Simulation summary

SrGa2O4 (I-42d) by r²SCAN → cell length a 7.731 angstrom, cell length c 6.269 angstrom
rhombohedral Ga1 La4 Zn3 (R-3m, no. 166) by r²SCAN → C33 97.40 GPa, C44 22.93 GPa, Poisson's ratio νH in the Hill approximation 0.275, vL (polycrystal) 3.648 km s⁻¹, transverse sound velocity vt of the polycrystalline aggregate 2.031 km s⁻¹, Debye temperature from elastic constants 225.8 K